Computed values

−3.0% biaxially strained clean GaAs(110), reaction Ga(CH3)3(g) → Ga(CH3)2* + CH3* (dissociative adsorption; Ga(CH3)2 goes to the As atom and CH3 to the Ga atom) at two bonded surface atoms (bare Ga and bare As), 1.27 nm² surface cell by r2SCAN+rVV10 -> length of the new Ga-As bond in the product 2.43 Å, length of the new C-Ga bond in the product 1.97 Å